DFT results

Task: estimate the r2SCAN on r2SCAN+rVV10 geometries result for a Hf atom (bonded to 3 N and 5 C, and to F of the surface) of intact adsorbed HfCp(NMe2)3 on fluorinated m-HfO2(-111) at a coverage of 18.3 F atoms nm⁻² (coverage 0.76 × 10¹⁴ cm⁻²) (remark: the surface is metastable, as it has a lower form; a bond of the surface opens).
Answer: Bader charge on Hf in the ground state 2.31 e, final-state Bader charge of Hf, including the core-hole charge 2.25 e and extra electrons in the adsorbate's Bader volumes with the core hole relative to the ground state (overestimate of charge transfer) 0.11